Calculated properties

crystal; space group; case; method; remark; net moment [μB/atom]
Cs2 I6 K1 Mo1; Fm3̄m, no. 225; -; DFT (PBEsol); -; 0.30
Fe5 Pt1; Cmmm, no. 65; -; v2-sregTM; -; 2.34
Li3IrO4; Cmmm; -; DFT-LDA; not the ground state; 0.17
Mn1 O1 Zr3; Pm3̄m, no. 221; -; SCAN+rVV10; -; 0.55
Li4Co; I4/m; -; AM05; -; 0.27
Mn5Si; R32; -; optB88-vdW; doubtful: the cell isn't fully relaxed; 0.26
Co1 Mn2 Zn1; P4mm, no. 99; at p = 10 GPa; HSE06 hybrid DFT; -; 2.45
Fe3 Ge2 Sn1; P6/mmm, no. 191; -; DFT (PBEsol); -; 0.56
TiCoGe; P-62m; -; PBEsol+SOC; -; 0.11
Au1 Co2 Fe2 Ti1; Imm2, no. 44; +2% biaxial strain in (001), no Poisson relaxation; r2SCAN meta-GGA; doubtful; 1.23
W2MnS4Se2; P3m1; -; HSE06 hybrid DFT; not the ground state; 0.33
C1 N2 Ni1; R3̄m, no. 166; under biaxial strain of -3% in the (0001) plane; GAM; -; 0.00